With MACE-MPA-0 (machine-learned potential), we obtain for CsRb6Na5O12 (space group Pmm2) (remark: doubtful: the cell and its end members may not have kept one structure) a mixing energy relative to CsRbO2 and RbNaO2 in the Pmmn structure of 20.78 meV atom⁻¹.